DFT results

formula; space group; system; theory; remark; result
tungsten aluminum oxide (WAlO₄); C2/m; Ir substituting for W, 1 of 6 replaced; OFR2; doubtful: it includes the strain energy of another functional's geometry; energy of substitution 4.4 eV
TiIrRhIn; I-4m2; -; DFT (LDA); -; density of electronic states g(E) within roughly 0.4 eV on either side of the Fermi level 0.390 states/eV per atom